DFT results

With DFT (r2SCAN), we obtain for Ba3Ru2OsO9 (space group R-3m) a states at the Fermi level of 0.19 per eV per atom. Calculations on U2MnC3 (space group Immm) with DFT (r2SCAN) yield a states at the Fermi level of 0.57 per eV per atom. With DFT (r2SCAN), we obtain for K3Zn2F9 (space group P-3m1) a states at the Fermi level of 0.35 per eV per atom. With DFT (r2SCAN), we obtain for NiPt2Te4 (space group C2/m) a states at the Fermi level of 0.45 per eV per atom. With DFT (r2SCAN), we obtain for TiRh2Zn (space group P4/mmm) a states at the Fermi level of 0.25 per eV per atom. Calculations on CoRuAs6 (space group C2/m) with DFT (r2SCAN) yield a states at the Fermi level of 0.43 per eV per atom. Calculations on Ca2Pt3InGe4 (space group P-4m2) with DFT (r2SCAN) yield a states at the Fermi level of 0.38 per eV per atom. Calculations on Mg2PdPt5 (space group Pbam) with DFT (r2SCAN) yield a states at the Fermi level of 1.03 per eV per atom.